DFT results

CuPt-type AsGa2Sb (+2.4% biaxial strain in (11-20), no Poisson relaxation) was studied in PET-OMat-S (machine-learned potential), where its strain energy Es equals 11.40 meV per atom and its average in-plane stress (tensile positive) equals 2.638 GPa.

wurtzite MgTe in P63mc (uniaxial strain ∥ [1-100]: +3%) was studied in PET-OMAD-S (machine-learned potential), where its strain energy Es equals 3.031 meV per atom and its σ (uniaxial, tension positive) equals 1.008 GPa.

Within PET-OMat-S (machine-learned potential), AgGdGe in P-62m (biaxial ε∥ = +1.6%, (0001) plane) is found to have a strain energy Es of 3.187 meV per atom and an average in-plane stress (tensile positive) of 1.441 GPa.

GeSe3Sn2 in P-3m1 (biaxial ε∥ = -3%, (10-10) plane) was studied in PET-OMAD-S (machine-learned potential), where its strain energy Es equals 9.837 meV per atom and its average in-plane stress (tensile positive) equals -2.079 GPa.

LaMnSi2 in Cmcm (biaxial ε∥ = -3%, (100) plane) was studied in DFT-PBEsol (remark: doubtful), where its strain energy Es equals 21.25 meV per atom.

Within DFT-PBEsol, Ba3O9Ti2Zr in Cmm2 (biaxial ε∥ = +1.6%, (100) plane) is found to have a strain energy Es of 5.446 meV per atom and an average in-plane stress (tensile positive) of 4.229 GPa.

Within DFT (LDA), GaS in P-6m2 (+3% biaxial strain in (0001), no Poisson relaxation) is found to have a strain energy Es of 16.03 meV per atom and an average in-plane stress (tensile positive) of 4.114 GPa.

Within MACE-MPA-0 (machine-learned potential), rock-salt HLi (-3.6% biaxial strain in (111), no Poisson relaxation) is found to have a strain energy Es of 9.023 meV per atom and an average in-plane stress (tensile positive) of -5.693 GPa.

Within PBE+D3(BJ), SiSn3 in P3m1 (biaxial ε∥ = -1%, (0001) plane) is found to have a strain energy Es of 2.073 meV per atom and an average in-plane stress (tensile positive) of -1.090 GPa.

GaIn3Se2Te2 in P3m1 (+3% biaxial strain in (0001), no Poisson relaxation) was studied in PET-OMAD-S+D3(BJ) (machine-learned potential), where its strain energy Es equals 13.75 meV per atom and its average in-plane stress (tensile positive) equals 2.375 GPa.

β-InSe in P63/mmc (biaxial ε∥ = -3%, (0001) plane) was studied in PET-OMAD-S+D3(BJ) (machine-learned potential), where its strain energy Es equals 13.16 meV per atom and its average in-plane stress (tensile positive) equals -2.770 GPa.

Within MACE-MPA-0+D3(BJ) (machine-learned potential), InGa5As6 in Pmm2 (+4.5% shear strain between [001] and [100]) is found to have a strain energy Es of 6.729 meV per atom and a τ of 2.008 GPa.